YZr9O20 (space group P1) by r2SCAN => elastic tensor component C44 74.8 GPa, elastic tensor component C55 81.7 GPa, elastic tensor component C66 95.6 GPa, elastic tensor component C14 -1.1 GPa, elastic tensor component C15 -16.2 GPa, elastic tensor component C16 25.1 GPa
Ta2Nb4W (space group P-1) by r2SCAN => elastic tensor component C11 247 GPa, elastic tensor component C12 174 GPa, elastic tensor component C13 171 GPa, elastic tensor component C22 255 GPa, elastic tensor component C23 169 GPa, elastic tensor component C33 259 GPa
Hf3ZrN3 (space group I-43m) by r2SCAN => elastic tensor component C11 352 GPa, elastic tensor component C12 157 GPa, elastic tensor component C44 127 GPa
BiAuS2 (space group Cm) by r2SCAN+rVV10 => elastic tensor component C46 3.3 GPa
ScCuGa2 (space group Cmcm) by r2SCAN => elastic tensor component C11 198 GPa, elastic tensor component C12 48.8 GPa, elastic tensor component C13 92.0 GPa, elastic tensor component C22 191 GPa, elastic tensor component C23 51.3 GPa, elastic tensor component C33 174 GPa
YMg2Ag2 (space group I4/mmm) by r2SCAN (remark: elastically unstable) => elastic tensor component C11 60.4 GPa, elastic tensor component C12 65.6 GPa, elastic tensor component C13 54.0 GPa, elastic tensor component C33 98.2 GPa, elastic tensor component C44 24.7 GPa, elastic tensor component C66 38.4 GPa
Sc2Ga2Te (space group R-3m) by r2SCAN => elastic tensor component C11 162 GPa, elastic tensor component C12 42.3 GPa, elastic tensor component C13 42.2 GPa, elastic tensor component C33 112 GPa, elastic tensor component C44 53.1 GPa, elastic tensor component C14 -17.3 GPa
Ti3FePd2Al3 (space group P-62m) by r2SCAN => elastic tensor component C11 246 GPa, elastic tensor component C12 114 GPa, elastic tensor component C13 85.3 GPa, elastic tensor component C33 216 GPa, elastic tensor component C44 58.5 GPa
MgGa2Te2Se2 (space group P1) by r2SCAN+rVV10 => elastic tensor component C45 -0.3 GPa, elastic tensor component C46 1.3 GPa, elastic tensor component C56 -0.6 GPa
Ca(H2SO4)2(HSO4)2 (space group P-1) by r2SCAN+rVV10 => elastic tensor component C11 25.9 GPa, elastic tensor component C12 23.6 GPa, elastic tensor component C13 9.9 GPa, elastic tensor component C22 57.6 GPa, elastic tensor component C23 12.2 GPa, elastic tensor component C33 22.0 GPa
BaCu2GeS4 (space group P3_121) by r2SCAN => elastic tensor component C11 107 GPa, elastic tensor component C12 38.6 GPa, elastic tensor component C13 42.1 GPa, elastic tensor component C33 109 GPa, elastic tensor component C44 34.0 GPa, elastic tensor component C14 0.2 GPa
HfMn2 (space group P6_3/mmc) by r2SCAN => elastic tensor component C11 217 GPa, elastic tensor component C12 32.8 GPa, elastic tensor component C13 28.3 GPa, elastic tensor component C33 224 GPa, elastic tensor component C44 86.5 GPa
Sc3RhGaAl2Si2 (space group Amm2) by r2SCAN => elastic tensor component C44 74.9 GPa, elastic tensor component C55 105 GPa, elastic tensor component C66 104 GPa
Zn2(O2)F4 (space group C2/m) by r2SCAN+rVV10 => elastic tensor component C44 6.4 GPa, elastic tensor component C55 6.9 GPa, elastic tensor component C66 32.0 GPa, elastic tensor component C15 1.1 GPa, elastic tensor component C25 -1.0 GPa, elastic tensor component C35 1.2 GPa
C10H10Cl2N2 (space group P-1) by r2SCAN+rVV10 => elastic tensor component C24 -1.9 GPa, elastic tensor component C25 -1.0 GPa, elastic tensor component C26 -1.3 GPa, elastic tensor component C34 -1.4 GPa, elastic tensor component C35 0.6 GPa, elastic tensor component C36 1.3 GPa
Sc5Pd4Au (space group P4/mmm) by r2SCAN => elastic tensor component C11 168 GPa, elastic tensor component C12 94.4 GPa, elastic tensor component C13 99.9 GPa, elastic tensor component C33 161 GPa, elastic tensor component C44 42.7 GPa, elastic tensor component C66 43.9 GPa